First-principles data

r2SCAN run on BaHg₂Tl₂ (space group P4₂/mnm) finished: width of the hyperbolic region = 0.00 eV, average interband ε₂ between 800 and 2500 nm = 45
r2SCAN run on Mg3Zn2Ga2 (space group Immm) finished: width of the hyperbolic region = 0.28 eV, average interband ε₂ between 800 and 2500 nm = 23
r2SCAN run on NiAg₃Al₆ (space group Pnnm) finished: width of the hyperbolic region = 0.00 eV, average interband ε₂ between 800 and 2500 nm = 44
r2SCAN run on Y₂RhAgAl₄ (space group Amm2) finished: width of the hyperbolic region = 0.00 eV, average interband ε₂ between 800 and 2500 nm = 28
r2SCAN run on MgZn2-type HoTc₂ finished: width of the hyperbolic region = 0.00 eV, average interband ε₂ between 800 and 2500 nm = 66
r2SCAN run on CaLa2Au3 (space group P4/mmm) finished: width of the hyperbolic region = 0.00 eV, average interband ε₂ between 800 and 2500 nm = 30
r2SCAN run on CaPt2Ga5 (space group Immm) finished: width of the hyperbolic region = 0.00 eV, average interband ε₂ between 800 and 2500 nm = 34
r2SCAN run on Y4BiN3 (space group P63/mmc) finished: width of the hyperbolic region = 0.10 eV, average interband ε₂ between 800 and 2500 nm = 23
r2SCAN run on Ca₂PdCu (space group P2₁/m) finished: width of the hyperbolic region = 0.00 eV, average interband ε₂ between 800 and 2500 nm = 22
r2SCAN run on Mg₄Rh₂GaSi (space group P6̄m2) finished: width of the hyperbolic region = 0.12 eV, average interband ε₂ between 800 and 2500 nm = 16
r2SCAN run on MoPt₂Au (space group P4/mmm) finished: width of the hyperbolic region = 0.00 eV, average interband ε₂ between 800 and 2500 nm = 49
r2SCAN run on ScV₃B₈ (space group P6/mmm) finished: width of the hyperbolic region = 0.00 eV, average interband ε₂ between 800 and 2500 nm = 41